HISS gives Pd2InF8 [C2/m] (+0.5% uniaxial strain along [010]) a density of electronic states g(E) within roughly 0.4 eV on either side of the Fermi level of 0.101 states/eV per atom, an energy relative to the unstrained structure of 0.163 meV per atom and a uniaxial stress (tension positive) of 0.745 GPa.

GGA-PBEsol gives AlB4P3As2 [R3m] (pressurized to 6 GPa) a mean atomic volume of 13.3 Å³ per atom.